Crystal; Symmetry; Case; Theory; Remark; Result
MgGe4Se2; R-3m; wavelength: 850, thickness: 1500, diameter: 30, bias: 3, gap: HSE06, bands: hse06; a photodiode's simulation (drift-diffusion, with HSE06's gap and carriers and r2SCAN's spectrum); -; "bandwidth (BW) as a photodiode 28.08 GHz; quantum efficiency η at λ = 850 nm 100 %; bandwidth × quantum efficiency 28.07 GHz; photodiode saturation current density 2490.0 A/cm²"
IrP₂ (iridium diphosphide); C2/c, #15; wavelength: 630, thickness: 600, diameter: 10, bias: 0.5, gap: HSE06, bands: semilocal; a photodiode's simulation (drift-diffusion, with HSE06's gap and AMSET on r2SCAN's bands); -; "bandwidth (BW) as a photodiode 22.52 GHz; quantum efficiency η at λ = 630 nm 71 %; bandwidth × quantum efficiency 16.10 GHz; photodiode saturation current density 5593.0 A/cm²"
SnGeO3; R-3; -; a photodiode's simulation (drift-diffusion, with HSE06's gap and AMSET on r2SCAN's bands); for evenly absorbed light, since the calculation absorbs none; "bandwidth (BW) as a photodiode 2.63 GHz; photodiode saturation current density 391.9 A/cm²"
Te₂Se; C2, #5; wavelength: 940, thickness: 600, diameter: 5, bias: 1.2, gap: HSE06, bands: hse06; a photodiode's simulation (drift-diffusion, with HSE06's gap and carriers and r2SCAN+rVV10's spectrum); -; "bandwidth (BW) as a photodiode 54.36 GHz; quantum efficiency η at λ = 940 nm 100 %; bandwidth × quantum efficiency 54.26 GHz; photodiode saturation current density 17940.3 A/cm²"
tetragonal SiS2; I-42d; wavelength: 248, thickness: 2000, diameter: 50, bias: 3, gap: HSE06, bands: semilocal, shift: 0.4; a photodiode's simulation (drift-diffusion from r2SCAN and HSE06, with an input set by hand); with an input set by hand; "bandwidth (BW) as a photodiode 4.60 GHz; quantum efficiency η at λ = 248 nm 92 %; bandwidth × quantum efficiency 4.22 GHz; photodiode saturation current density 645.2 A/cm²"
CdSe (cadmium(II) selenide); Pa3̄, #205; wavelength: 630, thickness: 500, diameter: 5, bias: 0, gap: HSE06, bands: semilocal; a photodiode's simulation (drift-diffusion, with HSE06's gap and AMSET on r2SCAN's bands); -; "bandwidth (BW) as a photodiode 19.89 GHz; quantum efficiency η at λ = 630 nm 94 %; bandwidth × quantum efficiency 18.74 GHz; photodiode saturation current density 789.9 A/cm²"
BaThO₃ (barium thorium oxide); Pnma, #62; wavelength: 193, thickness: 2000, diameter: 80, bias: 5, gap: HSE06, bands: semilocal; a photodiode's simulation (drift-diffusion, with HSE06's gap and AMSET on r2SCAN's bands); -; "bandwidth (BW) as a photodiode 3.17 GHz; quantum efficiency η at λ = 193 nm 100 %; bandwidth × quantum efficiency 3.17 GHz; photodiode saturation current density 557.8 A/cm²"
Sb₂TeO₈; P2₁/c, #14; wavelength: 266, thickness: 1200, diameter: 40, bias: 3, gap: HSE06, bands: semilocal; a photodiode's simulation (drift-diffusion, with HSE06's gap and AMSET on r2SCAN's bands); -; "bandwidth (BW) as a photodiode 13.32 GHz; quantum efficiency η at λ = 266 nm 100 %; bandwidth × quantum efficiency 13.32 GHz; photodiode saturation current density 1394.7 A/cm²"
h-BN-type magnesia; -; wavelength: 213, thickness: 1000, diameter: 30, bias: 2, gap: HSE06, bands: semilocal; a photodiode's simulation (drift-diffusion, with HSE06's gap and AMSET on r2SCAN's bands); -; "bandwidth (BW) as a photodiode 29.44 GHz; quantum efficiency η at λ = 213 nm 97 %; bandwidth × quantum efficiency 28.51 GHz; photodiode saturation current density 4653.1 A/cm²"
MgY₂CS₂; P3̄m1, #164; wavelength: 850, thickness: 600, diameter: 5, bias: 1.2, gap: HSE06, bands: hse06; a photodiode's simulation (drift-diffusion, with HSE06's gap and carriers and r2SCAN's spectrum); -; "bandwidth (BW) as a photodiode 18.87 GHz; quantum efficiency η at λ = 850 nm 95 %; bandwidth × quantum efficiency 17.97 GHz; photodiode saturation current density 12703.4 A/cm²"
CeMgSbN; P4/nmm; -; a photodiode's simulation (drift-diffusion, with HSE06's gap and carriers and r2SCAN's spectrum); -; "bandwidth (BW) as a photodiode 5.89 GHz; bandwidth × quantum efficiency 5.89 GHz; photodiode saturation current density 819.3 A/cm²; quantum efficiency η at λ = 850 nm 100 %"
In2Al3BiSb4; R3m; wavelength: 940, thickness: 800, diameter: 10, bias: 2.8, gap: HSE06, bands: hse06; a photodiode's simulation (drift-diffusion, with HSE06's gap and carriers and r2SCAN's spectrum); -; "bandwidth (BW) as a photodiode 86.30 GHz; quantum efficiency η at λ = 940 nm 81 %; bandwidth × quantum efficiency 69.69 GHz; photodiode saturation current density 31205.8 A/cm²"
Sn2TeI2; R-3m; wavelength: 630, thickness: 500, diameter: 5, bias: 0, gap: HSE06, bands: semilocal; a photodiode's simulation (drift-diffusion, with HSE06's gap and AMSET on r2SCAN's bands); -; "bandwidth (BW) as a photodiode 9.09 GHz; quantum efficiency η at λ = 630 nm 100 %; bandwidth × quantum efficiency 9.09 GHz; photodiode saturation current density 4433.7 A/cm²"
Sn₅PbO₁₂; Cmmm, #65; wavelength: 355, thickness: 2000, diameter: 50, bias: 3, gap: HSE06, bands: semilocal, shift: 0.6; a photodiode's simulation (drift-diffusion from r2SCAN+rVV10 and HSE06, with an input set by hand); with an input set by hand; "bandwidth (BW) as a photodiode 1.05 GHz; quantum efficiency η at λ = 355 nm 10 %; bandwidth × quantum efficiency 0.11 GHz; photodiode saturation current density 196.8 A/cm²"
SnCdYSbO₇; Imma, #74; wavelength: 248, thickness: 2000, diameter: 50, bias: 3, gap: G0W0, bands: semilocal; a photodiode's simulation (drift-diffusion, with G0W0's gap and AMSET on r2SCAN's bands); -; "bandwidth (BW) as a photodiode 2.64 GHz; quantum efficiency η at λ = 248 nm 96 %; bandwidth × quantum efficiency 2.55 GHz; photodiode saturation current density 298.1 A/cm²"
As₂SO₈; Cc, #9; wavelength: 266, thickness: 1200, diameter: 40, bias: 3, gap: HSE06, bands: semilocal; a photodiode's simulation (drift-diffusion, with HSE06's gap and AMSET on r2SCAN's bands); -; "bandwidth (BW) as a photodiode 4.58 GHz; quantum efficiency η at λ = 266 nm 100 %; bandwidth × quantum efficiency 4.58 GHz; photodiode saturation current density 667.3 A/cm²"